Computed values

With DFT-r2SCAN, we obtain for Mn4As3 (C2/m) a mean Bader charge (Mn) of 0.84 e and a mean Bader charge (As) of -1.12 e. Calculations on Cr3 Ge2 Mo3 (Pmm2) with DFT-r2SCAN yield a log moment slope with log volume of 3.47 and a hydrostatic bulk modulus of 164 GPa. With DFT-r2SCAN, we obtain for Ti3Pt5 (Ibam) a bulk modulus of 221 GPa. With r2SCAN+rVV10, we obtain for Cr2 Na3 Te6 Zr1 (C2/m) an electrons per atom (filled shells, Cr 3d) of 4.8, a band centre from the Fermi level (filled shells, Cr 3d) of -2.56 eV, an electrons per atom (filled shells, Zr 4d) of 2.7, an electrons per atom (filled shells, Te 5s) of 1.8, a band centre from the Fermi level (filled shells, Te 5s) of -11.60 eV and an electrons per atom (filled shells, Te 5p) of 4.8. Calculations on Cl4 Sc1 Tl1 (P2/c) with DFT-HSE06 yield a calculated least direct gap of 4.54 eV, a calculated band gap with spin-orbit coupling of 4.33 eV and a calculated least direct gap with spin-orbit coupling of 4.42 eV. Calculations on Au8 Cr1 (I4/mmm) with DFT-r2SCAN yield a states at the Fermi level per eV per atom of its element (Cr 3d) of 0.29 and a states at the Fermi level per eV per atom of its element (Au 5d) of 0.090. With DFT-HSE06, we obtain for K2HgSiTe4 (I-42m) a calculated band gap of 1.40 eV. Calculations on Mo1 Nb1 Rh6 (P4/mmm) with DFT-r2SCAN yield a mean Bader basin volume (Nb) of 12.0 Å³, a mean Bader basin volume (Mo) of 12.6 Å³ and a mean Bader basin volume (Rh) of 14.9 Å³.